Calculated properties

Ge3Sn6C [R3m] / PET-OMAD-S (machine-learned potential) / stiffness matrix element C44: 18.84 GPa / νH: 0.325 / estimated Vickers hardness (empirical correlation): 3.194 GPa / speed of sound (longitudinal, polycrystalline): 3.747 km/s / speed of sound (shear waves, polycrystal): 1.909 km/s / Debye temperature from elastic constants: 212.4 K
BaCaSe2O6 [R-3] / SevenNet-0+D3(BJ) (machine-learned potential) / stiffness matrix element C44: 21.12 GPa / νH: 0.317 / speed of sound (longitudinal, polycrystalline): 4.372 km/s / speed of sound (shear waves, polycrystal): 2.261 km/s / Debye temperature from elastic constants: 293.1 K
Al5P4As [I-4m2] / PET-OMAD-S+D3(BJ) (machine-learned potential) / stiffness matrix element C44: 54.20 GPa / νH: 0.291 / estimated Vickers hardness (empirical correlation): 6.174 GPa / speed of sound (longitudinal, polycrystalline): 7.143 km/s / speed of sound (shear waves, polycrystal): 3.879 km/s / Debye temperature from elastic constants: 471.6 K
CaZn2GaSi [I4mm] / PET-OMat-S (machine-learned potential) / stiffness matrix element C44: 46.62 GPa / νH: 0.222 / speed of sound (longitudinal, polycrystalline): 4.984 km/s / speed of sound (shear waves, polycrystal): 2.978 km/s / Debye temperature from elastic constants: 369.5 K
InB3P3Sb [R3m] / PET-OMAD-S (machine-learned potential) / stiffness matrix element C44: 53.41 GPa / νH: 0.267 / estimated Vickers hardness (empirical correlation): 8.632 GPa / speed of sound (longitudinal, polycrystalline): 6.191 km/s / speed of sound (shear waves, polycrystal): 3.489 km/s / Debye temperature from elastic constants: 458.6 K
NiAlGe [P4/nmm] / MACE-MPA-0 (machine-learned potential) / stiffness matrix element C44: 43.94 GPa / νH: 0.325 / speed of sound (longitudinal, polycrystalline): 5.364 km/s / speed of sound (shear waves, polycrystal): 2.729 km/s / Debye temperature from elastic constants: 372.6 K
Pt4Pd3Al [I4/mmm] / SevenNet-0 (machine-learned potential) / stiffness matrix element C44: 62.94 GPa / νH: 0.386 / speed of sound (longitudinal, polycrystalline): 3.782 km/s / speed of sound (shear waves, polycrystal): 1.630 km/s / Debye temperature from elastic constants: 220.3 K
Zr3Ti3SiAs2 [P-62m] / SevenNet-0 (machine-learned potential) / stiffness matrix element C44: 33.38 GPa / νH: 0.391 / speed of sound (longitudinal, polycrystalline): 5.145 km/s / speed of sound (shear waves, polycrystal): 2.176 km/s / Debye temperature from elastic constants: 279.8 K
Na2SrSnBr6 [R3] / MACE-MPA-0 (machine-learned potential) / stiffness matrix element C44: 8.92 GPa / νH: 0.331 / speed of sound (longitudinal, polycrystalline): 2.822 km/s / speed of sound (shear waves, polycrystal): 1.418 km/s / Debye temperature from elastic constants: 145.6 K
BaCdBiH [P3m1] / MACE-MPA-0 (machine-learned potential) / stiffness matrix element C44: 21.30 GPa / νH: 0.279 / speed of sound (longitudinal, polycrystalline): 2.801 km/s / speed of sound (shear waves, polycrystal): 1.552 km/s / Debye temperature from elastic constants: 170.2 K
SrNbIr2Al [I-4m2] / PET-MAD-S 1.6 (machine-learned potential) / stiffness matrix element C44: 48.72 GPa / νH: 0.322 / speed of sound (longitudinal, polycrystalline): 4.423 km/s / speed of sound (shear waves, polycrystal): 2.265 km/s / Debye temperature from elastic constants: 277.3 K
TiNb2Ga [P42/mmc] / MACE-MPA-0 (machine-learned potential) / stiffness matrix element C44: 51.40 GPa / νH: 0.301 / speed of sound (longitudinal, polycrystalline): 5.260 km/s / speed of sound (shear waves, polycrystal): 2.805 km/s / Debye temperature from elastic constants: 362.2 K
AgCd2GaSe4 [I-42m] / PET-OMAD-S (machine-learned potential) / stiffness matrix element C44: 23.87 GPa / νH: 0.354 / speed of sound (longitudinal, polycrystalline): 3.660 km/s / speed of sound (shear waves, polycrystal): 1.740 km/s / Debye temperature from elastic constants: 196.3 K
Hf2V2CN3 [P4/mmm] / SevenNet-0 (machine-learned potential) / stiffness matrix element C44: 59.54 GPa / νH: 0.374 / speed of sound (longitudinal, polycrystalline): 6.508 km/s / speed of sound (shear waves, polycrystal): 2.917 km/s / Debye temperature from elastic constants: 447.2 K
SrHfAs2O8 [P-3m1] / PET-OMat-S (machine-learned potential) / stiffness matrix element C44: 35.96 GPa / νH: 0.279 / speed of sound (longitudinal, polycrystalline): 4.788 km/s / speed of sound (shear waves, polycrystal): 2.652 km/s / Debye temperature from elastic constants: 351.0 K
TaPt [P4/nmm] / EAM (force field) (remark: doubtful: it relaxed to a cell whose proportions differ from the given one's by over 8%) / stiffness matrix element C44: 78.20 GPa / νH: 0.391